With r2SCAN+U, we obtain for Ni4CuO8 (space group R-3m, #166) a net moment of 0.08 μB per atom.

Calculations on Ba3P14 (space group P3, #143) with r2SCAN+rVV10 yield a net moment of 0.00 μB per atom.

With r2SCAN+rVV10, we obtain for OsTi2 (space group I4/mmm, #139) a net moment of 0.00 μB per atom.

With PBE+U, we obtain for Mn4SrO8 (space group I4/m, #87) a net moment of 1.08 μB per atom.

With DFT-r2SCAN, we obtain for Ta2EuRbO7 (space group P4/mmm, #123) a net moment of 0.55 μB per atom.

With DFT-r2SCAN, we obtain for Ag2Se (space group Fm-3m) a net moment of 0.00 μB per atom.

With r2SCAN+rVV10, we obtain for Ta2KSe6 (space group Immm, #71) a net moment of 0.00 μB per atom.

With HSEsol, we obtain for NaCl-type strontium selenide a net moment of 0.00 μB per atom.

Calculations on ZnPb2TeO6 (space group R3, #146) with r2SCANh yield a net moment of 0.00 μB per atom.

With r2SCAN+rVV10, we obtain for platinum dioxide (space group I4/m, #87) a net moment of 0.00 μB per atom.

Calculations on VFe2S4 (space group Cc, #9) with r2SCAN+rVV10 yield a net moment of 0.00 μB per atom.

With DFT-r2SCAN, we obtain for trigonal ferric phosphate a net moment of 0.00 μB per atom.

With DFT-r2SCAN, we obtain for Fe3Zn2Ag5O10 (space group C2/m, #12) a net moment of 0.05 μB per atom.

Calculations on MoNiO3F (space group Cc, #9) with r2SCAN+U yield a net moment of 0.00 μB per atom.

With DFT-HSE06, we obtain for Ba2I3Br (space group C2/m, #12) a net moment of 0.00 μB per atom.

With DFT (LDA), we obtain for CdCrO7S (space group P2_1, #4) a net moment of 0.00 μB per atom.

Calculations on Al2Si3O8(OH)2·H2O (space group P1, #1) with r2SCAN+D4 yield a net moment of 0.00 μB per atom.

Calculations on BiNb (space group P4/nmm, #129) with DFT-PBE yield a net moment of 0.00 μB per atom.

Calculations on InAu2BSe4 (space group C2/c, #15) with r2SCAN+rVV10 yield a net moment of 0.00 μB per atom.

Calculations on Li2Pt (space group Fm-3m) with DFT-PBE yield a net moment of 0.00 μB per atom.

Calculations on OsCoHf2 (space group Fm-3m, #225) with DFT-r2SCAN yield a net moment of 0.26 μB per atom.

Calculations on Pt2KS3 (space group R-3m, #166) with DFT-HSE06 yield a net moment of 0.00 μB per atom.

Calculations on SnY3 (space group I-4, #82) with DFT-r2SCAN yield a net moment of 0.72 μB per atom.

With DFT-r2SCAN, we obtain for CsTeClF6 (space group R3m) a net moment of 0.00 μB per atom.